{"formula": "Ag₃Al", "sg": "R3̄m, rhombohedral", "xc": "r2SCAN+SOC", "volume [Å³ per atom]": 17}